Computed values

1. PdAuSn₈ (C222), (010) face, film 5.8 angstroms in thickness: PBE work function 4.0 eV